Calculated properties

Q: What does DFT (r2SCAN) give for a neutral Si vacancy in BaSi7N10 (space group Pc) (Si-rich)?
A: The formation energy is 10.2 eV.

Task: estimate the r2SCAN+rVV10 result for a neutral Cd vacancy in CdBe3Se4 (space group I-42m) (Cd-rich).
Answer: formation energy 3.5 eV

Q: What does DFT (r2SCAN) give for a neutral oxygen vacancy in CaZrTeO6 (space group #149) (in the oxygen-rich limit)?
A: The formation energy is 3.3 eV.

Q: What does r2SCAN+rVV10 give for a neutral S vacancy in TaNbW2S8 (space group Pmm2) (S-rich)?
A: The formation energy is 3.1 eV.

Q: What does r2SCAN+U give for a neutral O vacancy in Sr2MnFeO6 (space group R3m) (O-rich)?
A: The formation energy is 1.1 eV.

Task: estimate the DFT (r2SCAN) result for a neutral N vacancy in LaWN3 (space group R3c) (N-rich).
Answer: formation energy 1.7 eV

Task: estimate the r2SCAN+rVV10 result for a neutral cadmium vacancy in CsLaCdS3 (space group #63) (in the cadmium-rich limit).
Answer: formation energy 2.9 eV

Q: What does DFT (r2SCAN) give for a neutral oxygen vacancy in SrNdGaO4 (space group #107) (in the oxygen-rich limit)?
A: The formation energy is 5.4 eV.